Q: What does r2SCAN+U give for sodium nickel oxide (Na2NiO2) (space group Cmc21)?
A: The ρ_calc is 3.91 g/cm^3 and the signed distance to the hull of all other phases (positive above) is -17 meV per atom.

Task: estimate the r²SCAN result for Hf4Co2In3Ga2 intermetallic (space group C2/m).
Answer: volume per atom 18.5 A^3/atom

Task: estimate the HSE result for NaErGeO4 (space group Pnma) (remark: 4f levels left out).
Answer: computed smallest direct band-gap energy E_g,dir 5.65 eV and computed E_gap with SO coupling 5.52 eV

Task: estimate the r²SCAN result for lanthanum iridium oxide (LaIrO4) (space group P21/c).
Answer: maximum local moment m_max 0.49 μB, magnetisation μ_0M 0.00 T and energy of the lowest non-ferromagnetic order relative to the ferromagnetic state -46 meV per magnetic atom

Q: What does r2SCANh give for PbMg8Hg7Zn16S32 (space group P-42m)?
A: The volume per atom is 22.0 A^3/atom.

Q: What does r2SCANh give for lanthanum silver fluoride (LaAg5F8) (space group I-4m2)?
A: The net magnetic moment μ is 0.00 μB/atom.

Task: estimate the a search for surface states (r2SCAN+rVV10) result for Cu2In2Te3S (space group C2) (remark: may differ on a face or cut of like energy; a narrow gap among heavy atoms, without spin-orbit coupling).
Answer: computed E_g(surface, semilocal) 0.42 eV

Task: estimate the learned potential, on a structure that it relaxed and DFT didn't result for the (001) face of Zr2Cd3In3 intermetallic (space group Pmmm).
Answer: CO adsorption energy from a machine learning potential (structure relaxed with that potential, not DFT) -1.59 eV

Task: estimate the r²SCAN result for Tb2FeCo2 intermetallic (space group Immm).
Answer: mean formation energy of a set of vacancies 1.67 eV

Task: estimate the r²SCAN result for a neutral vacancy on the S sublattice in copper palladium sulfide (CuPdS2) (space group P42/mmc).
Answer: change in net spin moment caused by a single vacancy 0.00 μB

Q: What does r2SCAN+U (on a learned potential's structures, which DFT didn't relax again where its forces were small, with any size correction from that potential's own relaxations) give for sodium thallium iron oxide (Na3TlFe2O6) (space group C2/m) (ion: Cu, by: interstitial, directions: 1)?
A: The E_m (Cu_i, lowest-barrier path) is 0.096 eV.

Q: What does r2SCAN+U give for Ca8La8Fe8Sn7GeO48 (space group P1)?
A: The net magnetic moment μ is 0.00 μB/atom.

Q: What does r2SCAN+rVV10 give for Gd2Zr2O7 (space group Fd-3m)?
A: The vertical energy gap from the conduction band edge to the next band up is 1.10 eV, the minimum splitting between the top two valence bands near the VBM is 0.00 eV, the minimum eigenvalue of the hole effective-mass tensor is 1.56 m₀, the hole effective mass in the heaviest direction is 1.56 m₀, the abs(E_v↑ − E_v↓) is 0.00 eV and the splitting between the top two valence bands at the VBM is 0.17 eV.

Q: What does r²SCAN give for lithium aluminum titanium nitride (LiAl7Ti8N16) (space group P-1)?
A: The net magnetic moment μ is 0.00 μB/atom.

Task: estimate the r²SCAN result for KLaSiO4 (space group P21/c) (without spin polarization).
Answer: computed smallest direct band-gap energy E_g,dir 5.13 eV

Task: estimate the GGA-PBEsol result for a (103)-oriented low-temperature LaIr2Si2 surface.
Answer: work function φ 3.94 eV

Task: estimate the r2SCAN+rVV10 result for the (001) face of zirconium titanium arsenide (ZrTiAs) (space group Pnma).
Answer: work function φ 3.89 eV

Task: estimate the r2SCAN+rVV10 result for the (001) surface of Ga4PbSb2Te (space group I-42m).
Answer: surface energy per unit area 0.66 J/m^2

Q: What does r2SCAN+rVV10 give for apatite-type Ba5V3O12F?
A: The net magnetic moment μ is 0.00 μB/atom.

Task: estimate the the study of adsorption in HSE06 (starting from r2SCAN's structures) result for the (10-10) face of silver gallium aluminum oxide (Ag2GaAlO4) (space group P-3m1).
Answer: energy of adsorption of CO from the Heyd–Scuseria–Ernzerhof (HSE06) functional -0.37 eV

Q: What does the study of adsorption in HSE06 (starting from r2SCAN's structures) give for the (110) face of silver indium telluride (AgInTe2) (space group I-42d) (slab: large) (remark: at this coverage)?
A: The HSE06-calculated hydrogen adsorption energy ΔE_H is 1.03 eV.

Q: What does r²SCAN give for a (010)-oriented wolframite InTaO4 surface?
A: The E_ad (intact H2, r2SCAN) is -0.12 eV.

Task: estimate the r²SCAN result for Ce2Mn3Cu9As7 (space group P-6).
Answer: E_form -0.47 eV atom⁻¹

Q: What does r2SCAN+rVV10 give for Cs2LiSbCl6 (space group Fm-3m)?
A: The E_form is -1.86 eV atom⁻¹.